Computed values

α-quartz O2Si, Hf replacing Si next to an O vacancy, charge +1, spin 1/2, about C1 symmetry, nucleus: O with 2 Si at 1.59 to 1.65 Å, 1.59 Å from the atom with the most spin
functional: r²SCAN on HSE06 geometries
remark: this charge is never the stable one; in a test radical the isotropic part was over 25% off the all-electron value
isotropic ¹⁷O hyperfine constant A_iso: -60.5 MHz
oxygen-17 anisotropic hyperfine constant b, defined by A∥ = a + 2b: -12.9 MHz